Computed values

Q: What does r²SCAN give for D019 ZrNi3 [P63/mmc]?
A: The mean Bader charge (Zr) is 1.61 e and the mean Bader charge (Ni) is -0.54 e.

Q: What does r²SCAN give for Ga2FeZr8 [No. 12]?
A: The volume is 21 Å³ per atom.